Computed values

When the reaction H2O(g) + C2H5* → OH* + C2H6(g) (exchange with a surface group; the molecule's H atom bonds to the surface group's C atom, and the rest of the molecule stays on the surface) at a surface Al atom on otherwise H-covered AlN(0001) (H on three top atoms in four, a neighbouring Al bears H, 1.00 nm² cell) is calculated with transition-state theory on r²SCAN+rVV10 (remark: not checked against measurements; the surface rearranged as it relaxed), the log10 of the first-order rate constant in s⁻¹ for barrier crossing from the adsorbed state at 1100 °C is 9.7, the log10 of the first-order rate constant in s⁻¹ for barrier crossing from the adsorbed state at 1350 °C is 10.2 and the log10 of the first-order rate constant in s⁻¹ for barrier crossing from the adsorbed state at 1600 °C is 10.6.
We ran r²SCAN+rVV10 on rev-vdW-DF2 geometries on an ordered monolayer of the thiol C6HF5S (R-SH → RS* + H*, R = pentafluorophenyl, H* on a surface anion) on clean rutile TiO$_{2}$(110) (remark: this kind of calculation missed its lab check; sensitive to the slab's thickness; at one density or more, not every molecule is bonded to the surface; at one density or more, protons moved, so the layer isn't quite the equation's product) and found that its coverage Γ of lowest E per molecule (tested at 2.09, 2.61 and 3.49) is 2.09 molecules/nm².
We ran r²SCAN with HSE06 band edges on calcium replacing lithium in LiNbO3-type lithium metatantalate (with the pure elements as reservoirs) (remark: not checked against measurements) and found that its formation energy ΔE$_{f}$ with the Fermi level at the center of the bandgap is -2.22 eV and its thermodynamically stable charge state at E$_{F}$ = E$_{VBM}$ + E$_{g}$/2 is 1 e.
When one H2S molecule on free-standing monolayer h-BN with a triangular 16-atom hole (ten B and six N) whose 12 rim atoms are replaced by O (the relaxed defect's two sides differ, and one is called the upper, in its physisorption well on the upper side) is calculated with r²SCAN+rVV10, the largest S-H bond length in the molecule is 1.344 angstrom, the maximal single-atom displacement in the host sheet is 0.07 angstrom and the net magnetic moment is 0.00 μB.
When the reaction Co(tmeda)Cl2* → CoCl2* + tmeda* on Co/Si-terminated CoSi(100) precovered with 10.2 H per nm² (1.56 nm² cell, tmeda: tetramethylethylenediamine) is calculated with optB88-vdW//rev-vdW-DF2 (remark: the same calculation in rev-vdW-DF2 missed its lab check on clean surfaces' barriers; the barrier may be too high, as the path starts above the reactants' lowest state; only an estimate, as no saddle converged), the E$_{TS}$ − E$_{IS}$, with the adsorbed reactant as initial state is 0.85 eV and the E$_{TS}$ relative to the gas-phase reactant is -0.51 eV.
We ran rev-vdW-DF2 on the reaction Al(CH3)3* + CuI* → Al(CH3)3I* + Cu* on Al/Cu-terminated θ-CuAl2(101) (remark: this method missed its lab check; the surface itself rearranges; no saddle was found on the path; further bonds break past the saddle; the top lies below the separated reactants or products) and found that its energy barrier of the proposed pathway from the isolated adsorbed reactants is 0.09 eV.
When polar orthorhombic (Pca21) ZrO2 with Sn on 6.25% of the cation sites (clamped to the polar phase's (111) plane at -2% biaxial strain, in its own lowest orientation, one quasi-random Zr30Sn2O64 cell) is calculated with r²SCAN+rVV10, the mean atomic charge of Sn from Bader analysis is 2.61 e, the mean atomic charge of Zr from Bader analysis is 2.69 e and the mean atomic charge of O from Bader analysis is -1.34 e.
When HCl on Mo$_{3}$Si(110) with Si termination and an C precoverage of 8.9 per nm² (1.35 nm² cell) is calculated with rev-vdW-DF2 (remark: the surface itself rearranges; may include a further rebuilding of the surface), the intramolecular Cl–H bond length of the adsorbed species is 1.32 angstrom.
When flat-held layered hexagonal ZnO containing S substituents on 2.08% of anion sites (stress-free, Zn48O47S cell) is calculated with DFT (LDA) (remark: not checked against measurements), the a lattice parameter is 3.380 angstrom and the c-axis lattice constant is 4.455 angstrom.
When an In atom (bonded to 5 O; 3.52 Å from the defect) at an O vacancy (charge 0; the missing O was bonded to 3 In; nearest metals In at 1.3 Å, In at 1.7 Å, In at 3.4 Å, Zn at 3.5 Å and In at 3.5 Å) in amorphous indium zinc oxide with an atomic In:Zn ratio of 2:1 is calculated with LAK on r²SCAN geometries (remark: such values missed their lab check, which had only other elements; a learned potential made the glass; the structure isn't a minimum in HSE06; it may ionize in a larger cell; includes a lasting rearrangement of the glass; the sign means little, as η is near 1), the ¹¹⁵In C_Q is 126 MHz.
We ran r²SCAN on r²SCAN+rVV10 geometries on an isolated slab with 6 metal-atom layers built from bulk P21/c Hf$_{0.5}$Zr$_{0.5}$O$_{2}$ in the (001) orientation (Hf and Zr in alternate planes, 2×1 cell, bare, doped with 1 Ge for Hf per 53 Å² cell, dopants in the second cation layer at the face with the lower vacuum level before doping) (remark: not checked against measurements) and found that its E$_{sol}$ (from rutile GeO$_{2}$, releasing m-HfO$_{2}$) is 0.506 eV per Ge and its vacuum-level offset relative to its undoped value (high-E$_{vac}$ face minus low-E$_{vac}$ face, labelled prior to doping) is -0.12 eV.
When a freestanding ZrO$_{2}$ membrane with (011) faces and 8 cation layers, derived from the centrosymmetric Pbcn polymorph (indexed on a 5.0 × 5.6 × 5.2 Å cell, bare) is calculated with one-shot HSE06 on r²SCAN+rVV10 orbitals and geometries (remark: this method missed its lab check; the Pbcn crystal isn't quite a minimum; it may have no barrier to the lower form; only metastable; the k-mesh can miss a band edge), the ionization energy (IE) from the bulk VBM to the mean vacuum level of the two faces is 7.13 eV.
We ran HSE06 on r²SCAN geometries on an O atom (bonded to 1 In and 2 Zn; 2.98 Å from the defect) at interstitial H (charge -1; as H on metal; nearest metals Zn at 1.8 Å, In at 1.9 Å, In at 2.3 Å, Zn at 2.8 Å and Zn at 3.2 Å) in amorphous indium zinc oxide with an atomic In:Zn ratio of 1:2 (remark: such values missed their lab check; a learned potential made the glass; usually not the lowest form at this charge; includes a lasting rearrangement of the glass) and found that its ¹⁷O NMR quadrupolar coupling parameter C_Q is 4.36 MHz.
When a Ga atom (bonded to 4 O; to 5 O without the defect; 2.33 Å from the defect) at an O vacancy with two H 3.5 and 4.1 Å away (charge 0; as two H on metals; the missing O was bonded to 1 In and 2 Ga; the metals nearest to the vacant site are Ga at 2.0 Å, In at 2.0 Å, Ga at 2.3 Å, In at 3.0 Å and In at 3.5 Å) in amorphous indium gallium oxide with an atomic In:Ga ratio of 1:2 is calculated with HSE06 on r²SCAN geometries (remark: such values missed their lab check; a learned potential made the glass), the C_Q (e²qQ/h) of ⁷¹Ga is 28.2 MHz.
When the carbon-germanium pair ($\mathrm{C_{O}}$–$\mathrm{Ge_{Al}}$) in alpha-aluminum(III) oxide [R-3c] (charge +1, spin 1, about C1 symmetry, nucleus: O with 4 Al at 1.86 to 2.04 Å, 2.57 Å from the atom with the most spin) is calculated with DFT-HSE06, the isotropic hyperfine parameter a for ¹⁷O is -17.6 MHz, the ¹⁷O dipolar hyperfine coupling T (A∥ = a$_{iso}$ + 2T) is -6.27 MHz, the ¹⁷O quadrupolar coupling constant C$_{Q}$ is 2.66 MHz, the asymmetry parameter η is 0.25, the spin-up minus spin-down electron count in the atom's Voronoi cell is 0.074 electrons and the PAW-sphere s spin population of the atom is 0.005 electrons.
When Br bound to a monovacancy in wolfram (W) [Pm-3n] (the lowest of the inequivalent W sites, Br next to 10 W, including the vacancy's formation, Br taken from Br2 gas) is calculated with PBEsol on rescaled r²SCAN geometries (remark: not checked against measurements), the solution energy E$_{sol}$ excluding zero-point energy is 4.37 eV and the zero-point-corrected dissolution energy (zero-point term from r²SCAN) is 4.39 eV.
We ran r²SCAN on r²SCAN+rVV10 geometries on an F atom (in C5HF6O2; bonded to C; one of 6 alike) of reacted hexafluoroacetylacetone (enol) (split into C5HF6O2 (on Hf) and H (on O)) on aminated m-HfO$_{2}$(001) with 3.8 bridging NH$_{2}$/nm² and 3.8 bridging OH/nm² (coverage 0.95 per nm²) (remark: the surface is metastable, as it has a lower form; other products may be lower) and found that its Bader effective charge of fluorine in the ground state is -0.67 e, its atoms-in-molecules (AIM) charge on F with the core vacancy present and its charge counted is 0.07 e, its number of electrons gained by the adsorbate on core-hole formation from Bader analysis, which overestimates the charge transfer is 0.10 and its spread of initial-state F 1s binding-energy shifts over like sites (maximum minus minimum) is 0.27 eV.
When the reactant complex of the gas-phase oxidative addition Ru(CH2CHCH2)2 + NH3 → RuH(CH2CHCH2)2(NH2) (singlet) is calculated with r²SCAN-D4//ωB97X-D3(BJ) (remark: not checked against measurements), the ΔH_298 with respect to the isolated reactants is -93.6 kJ/mol.
We ran HSE06-D3(BJ)//r²SCAN+rVV10 with a ωB97M-V cluster correction on the reaction O-Y(MeCp)2* + H2O → O-Y(MeCp)(OH)* + MeCpH (co-reactant's ligand exchange; following O-H* + Y(MeCp)3 → O-Y(MeCp)2* + MeCpH; the grafted Y is bonded to one O and one OH of the surface) on α-cristobalite SiO$_{2}$(101) at a hydroxyl coverage of 4.9 nm⁻² (one OH per silanol Si) (1.63 nm² cell) (remark: not checked against measurements; includes a rearrangement of the surface) and found that its E$_{ads}$ before reaction (negative = bound) is -0.99 eV.
When Ge (Fd-3m) with Ti on 0.781% of the Ge sites (3.4×10²⁰ cm⁻³) (periodic array of neutral dopants, at the undoped r2SCAN lattice) is calculated with DFT-r2SCAN (remark: not checked against measurements), the computed strain-induced band-gap shift (dopant lattice strain only) is -0.008 eV.
When the 27 non-hydroxyl O atoms (those within 4 Å of the defect) at an O vacancy with two H 3.4 and 5.8 Å away (charge +2; as one H on metal and a hydroxyl; the missing O was bonded to 2 Ga and 1 Zn; the metals nearest to the vacant site are Ga at 1.7 Å, Ga at 2.0 Å, Zn at 2.2 Å, Ga at 3.3 Å and Zn at 3.4 Å) in amorphous gallium zinc oxide with an atomic Ga:Zn ratio of 2:1 is calculated with DFT-r2SCAN (remark: not checked against measurements; a learned potential made the glass; includes a lasting rearrangement of the glass; without the cell's charged background, about 0.2 eV higher per unit of positive charge), the average initial-state O 1s core-level binding energy shift relative to the same atoms in the defect-free structure is 0.14 eV.
We ran optB86b-vdW on r²SCAN geometries on chromium replacing aluminum in ScAl [Pm-3m] (rich limits set by the pure elements or spontaneous vacancies, ignoring other compounds) (remark: not checked against measurements) and found that its solution energy of Cr under Sc-rich conditions, relative to bulk Cr is 0.26 eV and its solution energy of Cr under Al-rich conditions, relative to bulk Cr is 1.21 eV.
We ran rev-vdW-DF2 on the reaction Ir(C2H4)2(Cp)* → Ir(C2H4)2* + (Cp)* on Ir(111) precovered with 7.4 O per nm² (1.61 nm² cell) (remark: this method missed its lab check on clean surfaces' barriers; the barrier may be far too high, as the path may not begin at the reactant's lowest pose; the clean surface's value is doubtful; DFT didn't follow the whole path) and found that its ΔE$_{a}$,app (covered − clean), with gas-phase reference states is 0.69 eV.
When an O atom (of a hydroxyl; neighbours Ga at 1.85 Å (which has 4 O), Ga at 1.88 Å (4 O); H at 1.028 Å; 1.03 Å from the defect) at interstitial H (charge +1; as a hydroxyl; nearest metals Ga at 2.4 Å, Ga at 2.5 Å, Ga at 2.5 Å, Zn at 2.6 Å and Zn at 2.7 Å) in amorphous gallium zinc oxide with an atomic Ga:Zn ratio of 1:1 is calculated with r²SCAN with a full core hole (remark: such values missed their lab check; a learned potential made the glass), the O K-edge XAS onset shift vs. the same atom in the defect-free structure is 2.56 eV and the E$_{centroid}$(with defect) − E$_{centroid}$(without defect) for the same atom's O K-edge absorption is 1.43 eV.